bare Ni(111), ordered monolayer of the thiol C6H6S (R-SH → RS* + ½ H2, R = phenyl), 3.21 molecules per nm², 1 per cell
functional: rev-vdW-DF2
remark: not checked against measurements
substrate workfunction (WF) before SAM deposition: 5.36 eV